Simulation summary

formula  space group  case  method  remark  result
aqueous [LaF6]³⁻  -  octahedral, singlet  ωB97M-V/SMD//B3LYP-D4 with no outer waters  -  highest occupied molecular orbital (HOMO) energy -10.897 eV; lowest unoccupied MO energy (orbital may be spatially diffuse) 0.838 eV; solvation energy from a continuum solvent model -1724.6 kJ mol⁻¹; total dipole moment (COM origin) 0.05 D
amorphous In-Ga-Zn oxide (In:Ga:Zn = 5:1:6)  -  In atom (neighbours O at 2.04, 2.12, 2.17, 2.21 and 2.25 Å; nearest metal In at 3.13 Å; 3.01 Å from the defect) at an O vacancy holding one H (charge 0; as H on metal; the missing O was bonded to 3 In and 1 Ga; nearest metals In at 2.2 Å, Ga at 2.5 Å, In at 2.7 Å, In at 2.9 Å and Zn at 3.4 Å)  LAK on r2SCAN geometries  not checked against measurements; a learned potential made the glass; it may ionize in a larger cell; the isotropic part lacks core polarization; this form is never the stable one in HSE06  ¹¹⁵In Fermi contact hyperfine coupling 81.0 MHz; smallest-magnitude principal value of the ¹¹⁵In hyperfine tensor 78.0 MHz; principal value of A(¹¹⁵In) with the second-largest magnitude 78.0 MHz; largest-magnitude principal value of the ¹¹⁵In hyperfine tensor 88.0 MHz
amorphous MoO₃ slab with a surface OH density of 4.1 per nm², modeling the native oxide on molybdenum  -  reaction C2H5O* → C2H4O + H* at a full inhibitor layer of ethanol (bound by EtOH + OH* → C2H5O* + H2O; 3.4 per nm²), surface cell area 1.46 nm²  transition-state theory on rev-vdW-DF2//r2SCAN+rVV10  r2SCAN+rVV10 missed its lab check on layers' densities and losses; an upper limit; from a constrained structure, not a true saddle; one patch of a glass that a learned potential made; with estimated vibrations  k_B T² d ln k_fwd/dT at 250 °C 1.06 eV; log10(k_f/s⁻¹) at 250 °C 3.2
V_O–S complex near the a-Al₂O₃/bixbyite In₂O₃(001) interface  -  0.1 Å from interface 1 on the amorphous Al₂O₃ side  hybrid DFT (HSE06)  one site in one model; this method missed its lab check  Fermi contact coupling of 33S at the atom carrying the most spin, charge state +1 18.1 MHz
α-quartz SiO₂  P3₂21  O vacancy defect, charge -1, spin 1/2, about C1 symmetry, nucleus: O with 2 Si at 1.61 to 1.63 Å, 4.23 Å from the atom with the most spin  hybrid DFT (HSE06)  a lower, rearranged state exists  oxygen-17 hyperfine interaction tensor eigenvalue closest to zero -4.37 MHz; ¹⁷O HFC principal value A_ii (second largest in magnitude) -4.46 MHz; principal component of A(¹⁷O) with the largest absolute value -6.89 MHz; core contribution to the ¹⁷O Fermi contact term 0.51 MHz
gas-phase reaction AlH3 → AlH2 + H  -  -  a collision-limit estimate on CCSD(T)//PBE0-D3(BJ)  not checked against measurements  log10 k_∞ (s⁻¹), upper bound, 200 °C -22.2; log10 k_∞ (s⁻¹), upper bound, 300 °C -15.4; log10 k_∞ (s⁻¹), upper bound, 400 °C -10.5
isolated system of two neutral boron atoms  -  unrestricted formalism, lowest electronic state obtained  scalar-relativistic PBE0  unlike r2SCAN's  net number of unpaired electrons at 1 Å 2
gaseous Al(tBu)3  -  name: tris(tert-butyl)aluminium  r2SCAN-D4//ωB97X-D3(BJ)  this method's mean absolute error is over its lab check's limit  vertical IP 7.65 eV